Simulation summary

compound, space group, case, functional, remark, result
Ti-doped polar orthorhombic HfO2 (Pca2₁) with Ti on 12.5% of cation sites, -, "fully relaxed, single Hf28Ti4O64 SQS", r2SCAN+rVV10, not checked against measurements, theoretical band-gap energy (counting any defect levels) 3.30 eV
cubic Ir-Al compound IrAl, "Pm-3m, cubic", Ti at the Al position, RPBE + defect scattering theory, not checked against measurements; spin-orbit coupling would change it, dilute-limit defect resistivity per at.% 12.1 μΩ cm per at.%
"e + SiClBr2I → Br + SiClBrI+ + 2e (dissociative ionization, gas phase)", -, -, CCSD(T)//ωB97X-D3(BJ), not checked against measurements, "Eth (thermochemical, 0 K) 11.22 eV"
low-density amorphous InGaZnO4 (4.75 g/cm³), -, "O atom (neighbours Zn at 1.94 Å (which has 3 O), Zn at 2.06 Å (3 O), In at 2.20 Å (5 O), In at 2.21 Å (5 O); 2.78 Å from the defect) at an O vacancy (charge +2; the missing O was bonded to 1 In and 3 Zn; nearest metals In at 2.0 Å, Zn at 2.0 Å, Zn at 2.3 Å, Zn at 3.1 Å and Zn at 3.2 Å)", LAK ΔSCF on r2SCAN geometries, "not checked against measurements; a learned potential made the glass; without the cell's charged background, about 0.2 eV higher per unit of positive charge", O 1s core-level shift (CLS) from the mean O binding energy in the pristine film 0.47 eV
amorphous SiO2 with 4.1×10¹⁴ OH/cm², -, "reaction O-H* + HfCp2Me2 → O-Hf(C5H5)2Me* + CH4 (HfCp2Me2 = bis(cyclopentadienyl)dimethylhafnium) at a full inhibitor layer of acetic acid (bound by AcOH + OH* → C2H3O2* + H2O; 3.4 per nm²), 1.45 nm² periodic slab, gas held at 10 Pa", transition-state theory on HSE06-D3(BJ)//r2SCAN+rVV10, not checked against measurements; a spectator ligand has slipped on or left its metal; one patch of a glass that a learned potential made; the slab has a lower form; with estimated vibrations, "log10(r_net / s⁻¹) per site at 150 °C, competing reactions neglected -13.4; log10(r_net / s⁻¹) per site at 250 °C, competing reactions neglected -11.2; log10(r_net / s⁻¹) per site at 350 °C, competing reactions neglected -9.7"
isolated MgO(110) slab of 7 cation planes built from the B1 (Fm-3m) phase, -, no adsorbates, r2SCAN+rVV10, not checked against measurements, surface energy per unit area (mean of both faces) 2.71 J/m^2; energy relative to the bulk rock salt (Fm-3m) phase 598.1 meV per cation; vacuum-level difference ΔE_vac between the two sides (absolute value) 0.00 eV
hexagonal lanthanum lead phosphide La5Pb3P, "P63/mcm, hexagonal", r²SCAN geometry, r2SCAN+SOC, "its Fermi surface is small, so slight doping could change this greatly", "product of bulk resistivity and electron mean free path for current along a, with constant mean free path 417 ×10⁻¹⁶ Ω m²; (ρ₀λ)_c, constant mean free path 344 ×10⁻¹⁶ Ω m²; constant-mean-free-path ρλ (harmonic mean over the three principal axes) 389 ×10⁻¹⁶ Ω m²"
zinc selenide ZnSe, -, Si at the Se position, r²SCAN, the spin is unsure, unpaired electron number in the q = +4 state 0.0; unpaired electron number in the q = +2 state 0.0; unpaired electron number in the q = -1 state 1; unpaired electron number in the q = -2 state 0.0
"BF3 on a Si(100)-(2×1) slab whose dimers each hold one OH and one H, with all OH on the same side of the row", -, "adsorbed as the whole molecule, 0.85 per square nanometre", r2SCAN+rVV10, -, "length of the shortest adsorbate-to-surface B-O bond 1.59 Å; length of the shortest O-H···F H-bond, measured from the surface H atom to the acceptor 1.83 Å; largest change in boron-fluorine bond length on adsorption 0.075 Å"
"half-monolayer (2×1)-O structure on Mo(110), with O in threefold-coordinated hollows, after adsorbing Cl at an areal density of 3.6 × 10¹⁴ cm⁻²", -, 1.12 nm² surface cell, r2SCAN+rVV10, "a rebuilt layer, which a real surface needn't reach", no. of broken back bonds (whole cell) 4
the reaction Ta((CH3)3CN)(NH)* → Ta(NH)* + (CH3)3CN* on N-terminated ε-TaN(10-11), -, -, harmonic transition-state theory on optB88-vdW//rev-vdW-DF2, the same calculation in rev-vdW-DF2 missed its lab check on barriers; the saddle has no imaginary mode on a rigid slab, "log10 k_fwd (s⁻¹) at 200 °C -2.0; log10 k_fwd (s⁻¹) at 300 °C 0.5; log10 k_fwd (s⁻¹) at 400 °C 2.2; log₁₀(k_−1/s⁻¹), reverse step, per site with θ = 1 for each reacting adsorbate, T = 300 °C -0.4"
P-for-Se substitution in a freestanding 1T-phase PtSe2 monolayer, -, -, HSE06, "a hybrid suits the metal reservoir poorly; a lower bound, as the guest's own compounds aren't counted; not checked against measurements", "formation energy in the neutral charge state in the Pt-rich limit, with P referenced to black P 0.19 eV; formation energy in the neutral charge state in the Se-rich limit, with P referenced to black P 0.97 eV"
bare Ru(0001), -, "Ru atom (in C5H5Ru; bonded to 5 C, and to 3 Ru of the surface) of the adsorbed product of the step RuCp2 → Ru(C5H5)* + C5H5*, coverage 0.99 per nm²", PBEsol ΔSCF on r2SCAN+rVV10 geometries, "its lab check passed, but had no case like this; the product may have lower forms; less sure for a transition metal in a compound", Ru 3d5/2 XPS peak position on a Fermi-referenced binding-energy scale calibrated with one measured line 279.79 eV; Ru 3d5/2 relative binding energy (substrate line set to zero) -0.20 eV
dissociative ionization of gaseous V(OH)2 by electron impact to give V(OH) + OH⁺ + 2 e⁻, -, -, PBE0-D3(BJ)//ωB97X-D3(BJ), not checked against measurements, "Eth (thermochemical, 0 K) 17.96 eV"
gas-phase reaction PMe2(SMe) → PMe2 + SMe, -, -, a collision-limit estimate on ωB97M(2)//PBE0-D3(BJ), not checked against measurements, "log10(k∞,max/s⁻¹) at 200 °C -12.7; log10(k∞,max/s⁻¹) at 300 °C -7.2; log10(k∞,max/s⁻¹) at 400 °C -3.4"
CH2C* → CHC* + H* on Co/Si-terminated CoSi(100), -, -, r2SCAN+rVV10//rev-vdW-DF2, the same calculation in rev-vdW-DF2 missed its lab check; the slab's lower magnetic state isn't used, reaction barrier measured from the adsorbed reactant 0.85 eV
Mo vacancy on Mo/Si-terminated A15 Mo3Si(211), -, "unreconstructed surface, lowest-energy termination", r²SCAN, not checked against measurements; a lower path may exist; this ideal face wouldn't be stable in equilibrium, "attempt frequency ν0 (Vineyard) along [01-1] 13 THz; size of the imaginary frequency along the reaction coordinate at the transition state, migration along [01-1] 2.6 THz"
"a free-standing (110) film of 8 cation layers cut from cubic (fluorite, Fm-3m) CeO2", -, with 1 NH3 taken up on each face per 42 Å² cell, r2SCAN on r2SCAN+rVV10 geometries, not checked against measurements; sensitive to the arrangement of H, vacuum-level difference ΔE_vac between the two sides (absolute value) 0.00 eV
a Ga vacancy with added 2 H near the interface of amorphous HfO2 on amorphous InGa3Zn2O8, -, 3.0 Å into the amorphous InGa3Zn2O8 from interface 1, HSE06, one site in one model, "total spin moment in charge state 0 1 μ_B; peak single-atom spin from Hirshfeld population analysis, on O, in the 0 charge state 0.82 μ_B"
TiN(001)/amorphous HfO2/TiN(001) with an excess of 5.2 O atoms nm⁻², -, O atom (bonded to 1 Ti at 1.96 Å and 2 Hf at 2.09 to 2.24 Å; 2.3 Å from the defect's centre; 2.1 Å into the amorphous HfO2 from the electrode's outer plane) at an O vacancy (2.1 Å into the amorphous HfO2 from the electrode's outer plane) in a stack, PBEsol ΔSCF on r2SCAN geometries, "atoms' shifts narrowly missed their lab check; one small model of the interface; the stack has a lower, rebuilt form; the shift's zero is unsure by a few tenths of an eV", O 1s binding energy minus its average over sites 3 to 5.5 Å from the metal in amorphous HfO2 without the defect 0.45 eV; initial-state component of the O 1s CLS vs. the mean line in defect-free a-HfO2 at 3–5.5 Å from the metal 0.88 eV; O 1s final-state shift relative to the mean line of defect-free amorphous HfO2 between 3 and 5.5 Å from the metal -0.43 eV
"a-SiO2 (1 OH per 6 Si, Si36O75H6 supercell)", -, "one Xe atom, guest in the most stable position of one cell, its centre 3.43 Å from the nearest atom of the empty glass, nearest guest–host pair Xe–O at 3.50 Å", rev-vdW-DF2 on r2SCAN+rVV10 geometries, not checked against measurements; the glass is a bond-switching model, "insertion energy (from the gas phase, negative when bound) -0.38 eV"
polar o-HfO2 with 9.38% of the cations replaced by Ca and 4.69% of the O sites left vacant as compensation, -, "0 GPa, Hf29Ca3O61 quasirandom supercell, single configuration, single domain, 1-axis on the long axis, 3-axis on the polarization vector as defined from cubic fluorite", HSE06, not checked against measurements; the polar phase is strongly distorted; a more distorted form of the stress-free polar phase is lower, C11 293 GPa; C22 382 GPa; C33 391 GPa; C23 125 GPa; C13 95 GPa; C12 117 GPa
Ge–Ge bond scission in the Ge model cluster GeH2F–GeH3 by F⁻(aq), -, "reactants plus 3 explicit H2O, etchant conc. 1 M, direct non-adduct route", r2SCAN-D4/SMD//B3LYP-D4, this method missed its lab check; the change with temperature is unreliable; ωB97M-V's barriers for Ge and SiGe are far above those from measured etch rates, log10 of the Eyring rate constant per bond (s⁻¹) at 80 °C and 1 M etchant -6.6
(10-10) 180° domain wall in wurtzite AlN, -, "(10-10) inversion domain boundary, IDB* structure, εxx = εyy = +3% with z ∥ c", r2SCAN+rVV10, not checked against measurements; small changes of the gap are unreliable, "theoretical band-gap energy (of a single domain, on the supercell's k-mesh) 4.26 eV; theoretical band-gap energy (with the walls, on the supercell's k-mesh) 4.16 eV; VBM energy measured from the VBM of a single domain 0.07 eV; CBO relative to a single domain -0.03 eV"